First-principles data

YPd6Cu6 (C2/m), Au substituting for Pd (site 3 of 3), 1 in 12 by PET-OMat-S (machine-learned potential) => substitution energy 0.04 eV